Calculated properties

r²SCAN+rVV10 gives initially clean rutile GeO2(110) with 1.9 adsorbed HBr molecules per nm² (1.07 nm² cell) (remark: from a provisional projection; sensitive to the slab's thickness) a H-O ICOHP (avg.), added H attached to 1 O of -8.81 eV and an average covalent bond order ICOBI between H and O for newly added H bonded to 1 O of 0.72.

r²SCAN+rVV10 gives initially bare rutile SnO2(110), after adsorbing 9.3 H per nm² (1.29 nm² cell) (remark: a rebuilt layer, which a real surface needn't reach; from a provisional projection; sensitive to the slab's thickness) a H-O ICOHP (avg.), added H attached to 1 O of -9.21 eV and an average covalent bond order ICOBI between H and O for newly added H bonded to 1 O of 0.78.

r²SCAN+rVV10 predicts that initially bare α-MoO3(010), after adsorbing 7.0 HBr per nm² (1.29 nm² cell) (remark: a rebuilt layer, which a real surface needn't reach; from a provisional projection; the slab may be too thin) has a H-O ICOHP (avg.), added H attached to 1 O of -8.98 eV and an average covalent bond order ICOBI between H and O for newly added H bonded to 1 O of 0.70.

r²SCAN+rVV10 predicts that hydroxyl-terminated bixbyite Y2O3(111) (3.1 bridging OH nm⁻²) with an additional 1.0 HCl nm⁻² adsorbed (1.94 nm² cell) (remark: a rebuilt layer, which a real surface needn't reach; from a provisional projection) has a H-O ICOHP (avg.), added H attached to 1 O of -9.35 eV and an average covalent bond order ICOBI between H and O for newly added H bonded to 1 O of 0.82.

r²SCAN+rVV10 predicts that HF-modified α-Al2O3(1-102) (12.3 molecules/nm² adsorbed on the bare surface) (1.22 nm² cell) (remark: a rebuilt layer, which a real surface needn't reach; from a provisional projection) has a H-O ICOHP (avg.), added H attached to 1 O of -8.99 eV and an average covalent bond order ICOBI between H and O for newly added H bonded to 1 O of 0.72.

r²SCAN+rVV10 gives tetragonal SrTiO3(001) with a TiO2 top layer, initially bare, after 9.9 HF per nm² are adsorbed (1.21 nm² cell) (remark: a rebuilt layer, which a real surface needn't reach; from a provisional projection) a H-O ICOHP (avg.), added H attached to 1 O of -8.88 eV and an average covalent bond order ICOBI between H and O for newly added H bonded to 1 O of 0.70.